## monoclinic HfO2, defect pair of a native oxygen interstitial and a native oxygen interstitial, charge +1, spin 1/2, about C1 symmetry, nucleus: O with 1 O at 1.46 Å and 3 Hf at 2.17 to 2.29 Å, part of the defect, 4.71 Å from the atom with the most spin
HSE06 hybrid DFT results
Fermi contact hyperfine coupling a_iso of ¹⁷O: 0.08 MHz
axial component of the ¹⁷O hyperfine tensor, (A∥ − A_iso)/2: -0.07 MHz
¹⁷O NQCC: -17.8 MHz
quadrupolar asymmetry parameter ηQ: 0.17
net spin within the atom's Voronoi cell: 0.000 electrons

## alpha-quartz SiO2 [P3221, #154], copper dopant on a silicon site, charge 0, spin 3/2, about C2 symmetry, nucleus: O with 1 Si at 1.63 Å and 1 Cu at 1.78 Å, 1.78 Å from the atom with the most spin, mean of 2 alike
r²SCAN on HSE06 geometries results
remark: in a test radical the isotropic part was over 25% off the all-electron value
Fermi contact hyperfine coupling a_iso of ¹⁷O: -26.4 MHz
axial component of the ¹⁷O hyperfine tensor, (A∥ − A_iso)/2: -12.6 MHz